{"compound": "1T-tin(IV) selenide", "space_group": "P3̄m1", "system": "H interstitial, under the most favorable growth conditions for the defect", "method": "r2SCAN+rVV10 with HSE06 band edges", "formation energy E_f of the defect with charge +1 for a Fermi level at the top of the valence band [eV]": 0.17, "formation energy E_f of the defect with charge 0 for a Fermi level at the top of the valence band [eV]": 1.45}